Computed values

F19Fe10O (space group Amm2) by r²SCAN+U => mean Bader atomic volume of iron 9.6 Å^3, mean Bader atomic volume of oxygen 14.0 Å^3, mean Bader atomic volume of fluorine 13.4 Å^3